Simulation summary

| formula | symmetry | system | functional | remark | result | expt. |
|---|---|---|---|---|---|---|
| BiTeI (bismuth telluride iodide) | - | ultrathin sheet, +0.75% in-plane biaxial strain | PET-OMAD-S (machine-learned potential) | - | lowest optical phonon at the zone centre (negative if imaginary) 61.95 cm⁻¹ | - |
| KH2N | P42/ncm | - | PBE+D3(BJ) | - | lowest optical phonon at the zone centre (negative if imaginary) 47.12 cm⁻¹; mean electronic relative permittivity 2.847; long-wavelength refractive index (mean over directions) 1.687; birefringence (extraordinary less ordinary index) -0.093 | - |
| ordered Hf0.25Zr0.75S2 | I-42m | - | SevenNet-0 (machine-learned potential) | - | lowest optical phonon at the zone centre (negative if imaginary) 43.07 cm⁻¹ | - |
| K2SiBrI5 | I4mm | - | DFT-PBEsol | - | lowest optical phonon at the zone centre (negative if imaginary) -33.03 cm⁻¹ | - |
| Ga3NP2 | P3m1 | - | PET-OMat-S (machine-learned potential) | - | lowest optical phonon at the zone centre (negative if imaginary) 71.39 cm⁻¹ | - |
| ordered Zr0.5Ti0.5S2 | P-3m1 | under biaxial strain of -1.2% in the (0001) plane | DFT (LDA) | - | lowest optical phonon at the zone centre (negative if imaginary) 43.45 cm⁻¹ | - |
| 3R-copper indium oxide | - | under biaxial strain of +0.8% in the (11-20) plane | DFT-PBEsol | - | lowest optical phonon at the zone centre (negative if imaginary) 124.7 cm⁻¹ | - |
| Na2PtO2 (sodium platinum oxide) | Immm | under biaxial strain of +2.4% in the (001) plane | DFT-PBE | - | lowest optical phonon at the zone centre (negative if imaginary) 122.3 cm⁻¹ | - |
| cubic strontium difluoride | Fm-3m | under 4 GPa pressure | DFT-PBE | - | lowest optical phonon at the zone centre (negative if imaginary) 224.8 cm⁻¹; mean electronic relative permittivity 2.254 | SrF2 (fluorite, Fm-3m) at ambient pressure: electronic permittivity 2.07 (80 K) |
| Ta2VN3 (tantalum vanadium nitride) | R32 | - | DFT (LDA) | - | lowest optical phonon at the zone centre (negative if imaginary) 234.1 cm⁻¹ | - |
| Ba3ZrSn2O9 (barium zirconium tin oxide) | P-3m1 | - | DFT-r2SCAN | - | lowest optical phonon at the zone centre (negative if imaginary) 99.24 cm⁻¹ | - |
| ordered Sn0.7Si0.3 | R3m | - | GFN1-xTB (tight binding) | - | lowest optical phonon at the zone centre (negative if imaginary) 24.69 cm⁻¹ | - |
| ordered Cd0.5Zn0.5Se0.5Te0.5 | R3m | -3.6% biaxial strain parallel to (10-10), zero out-of-plane strain | Stillinger-Weber (force field) | - | lowest optical phonon at the zone centre (negative if imaginary) 69.55 cm⁻¹ | - |
| CaO (calcia) | - | under biaxial strain of +2% in the (001) plane | r2SCAN+D3(BJ)-ATM | - | lowest optical phonon at the zone centre (negative if imaginary) 242.0 cm⁻¹; mean electronic relative permittivity 3.512 | unstrained CaO (Fm-3m): electronic permittivity 3.27 |
| AlNbO4 (aluminium niobate) | Pnc2 | - | AM05 | - | lowest optical phonon at the zone centre (negative if imaginary) 142.2 cm⁻¹ | - |
| ordered Ga0.5Al0.5P0.5Sb0.5 | Pmm2 | - | DFT-PBE | - | lowest optical phonon at the zone centre (negative if imaginary) 75.90 cm⁻¹ | - |
| SnO2 | P42/nmc | on the lattice of ZrO2 | PBEsol+SOC | - | lowest optical phonon at the zone centre (negative if imaginary) -88.92 cm⁻¹ | - |
| rutile (titania) | - | +1.5% biaxial strain parallel to (001), zero out-of-plane strain | DFT-PBE | - | lowest optical phonon at the zone centre (negative if imaginary) -156.1 cm⁻¹ | - |
| B2 RuAl | Pm-3m | -2.4% uniaxial strain along [110] | DFT-PBEsol | - | lowest optical phonon at the zone centre (negative if imaginary) 307.7 cm⁻¹ | - |
| LiBiCr4O8 (lithium bismuth chromium oxide) | I-4m2 | - | SevenNet-l3i5 (machine-learned potential) | doubtful | lowest optical phonon at the zone centre (negative if imaginary) 115.1 cm⁻¹ | - |
| In3Al2NSb4 | R3m | - | DFT-PBE | - | lowest optical phonon at the zone centre (negative if imaginary) -203.8 cm⁻¹ | - |
| Al3BN4 | P-43m | - | DFT-PBE | - | lowest optical phonon at the zone centre (negative if imaginary) 332.8 cm⁻¹; mean electronic relative permittivity 4.869 | - |
| ordered In0.5Al0.5Sb | P-4m2 | ε = +2.4% along [001], all other strain components zero | DFT-PBEsol | - | lowest optical phonon at the zone centre (negative if imaginary) 50.23 cm⁻¹ | - |
| cubic SrTiO3 | Pm-3m | - | DFT-PBE | - | lowest optical phonon at the zone centre (negative if imaginary) -131.1 cm⁻¹; mean electronic relative permittivity 6.336 | electronic permittivity 5.2 (perovskite) |